orthorhombic Sr<sub>2</sub>Au intermetallic (Pnnm, No. 58), (010) biaxial strain, ε = +2.4%; HSE (remark: without LO-TO splitting); maximum zone-center phonon frequency (no LO-TO splitting) 124 cm-1